With PET-OMat-S (machine-learned potential), we obtain for TiWGeSi3 (C2, #5) a mean atomic volume of 14.3 Å³/atom. Calculations on Rh3PtGa2 (P2/m, #10) with optPBE-vdW yield a mean atomic volume of 14.5 Å³/atom. With r²SCAN, we obtain for GaAl3Sb3As (Pmm2, #25) (+1.5% (100) biaxial strain, out-of-plane dimension fixed) (remark: without LO-TO splitting) a highest-frequency Γ mode without LO–TO splitting of 336 cm-1. With PET-OMat-S (machine-learned potential), we obtain for C49 zirconium disilicide (biaxial ε_∥ = -1%, (001) plane) (remark: without LO-TO splitting) a highest-frequency Γ mode without LO–TO splitting of 425 cm-1. With HSE, we obtain for Rh3CoGa2 (P2/m, #10) an average DOS within approximately ±0.2 eV of the Fermi level of 0.164 states/eV per atom, a spin polarization near E_F of -24.50 % and a largest single-site spin moment (m_max) of 2.508 Bohr magnetons. With DD-r2SCANH+SOC, we obtain for gallium(III) telluride (I41md, #109) a calculated energy gap of 1.77 eV. As measured, Ga2Te3 (F-43m) has a band gap of 1.1 eV (298 K). Calculations on BeAl2SiN4 (I-42m, #121) with RPA@r2SCAN yield a heat of formation of -1.43 eV atom⁻¹. With HSE, we obtain for LuSi2NbO8 (I-4m2, #119) a calculated direct gap E_g,dir of 4.454 eV.